formula & space group & theory & remark & mean first-shell distance at the Se site [Å] \\
\hline
MgMoSe$_{4}$ & #13 & DFT (r2SCAN) & - & 2.553 \\
MgCd$_{2}$BeSe$_{4}$ & #6 & DFT (r2SCAN) & - & 2.498 \\
ordered In$_{0.5}$Al$_{0.5}$GaSe$_{3}$ & #8 & hybrid DFT (HSE06) & - & 2.557 \\
Pt$_{2}$Se$_{2}$ClF$_{3}$ & #1 & rVV10 & doubtful & 1.932 \\